DFT results

PET-OMAD-S (machine-learned potential) run on Al5AsSb4 (R3m) finished: Voigt–Reuss–Hill shear modulus = 29.56 GPa, VRH-averaged elastic modulus E = 74.90 GPa, elastic stiffness constant C11 = 97.82 GPa, elastic stiffness constant C12 = 32.71 GPa, elastic stiffness constant C13 = 28.96 GPa, elastic stiffness constant C33 = 104.9 GPa
MACE-MPA-0 (machine-learned potential) run on In3Ga2AlN6 (Cm) finished: Voigt–Reuss–Hill shear modulus = 66.10 GPa, VRH-averaged elastic modulus E = 168.8 GPa
PET-OMat-S (machine-learned potential) run on PbHgSeTe (P3m1) finished: Voigt–Reuss–Hill shear modulus = 3.02 GPa, VRH-averaged elastic modulus E = 8.76 GPa, elastic stiffness constant C11 = 38.84 GPa, elastic stiffness constant C12 = 25.39 GPa, elastic stiffness constant C13 = 26.21 GPa, elastic stiffness constant C33 = 36.57 GPa
PET-OMAD-S (machine-learned potential) run on Hg2InVAs4 (I-4) finished: Voigt–Reuss–Hill shear modulus = 10.92 GPa, VRH-averaged elastic modulus E = 30.92 GPa, elastic stiffness constant C11 = 71.97 GPa, elastic stiffness constant C12 = 58.81 GPa, elastic stiffness constant C13 = 55.68 GPa, elastic stiffness constant C33 = 69.27 GPa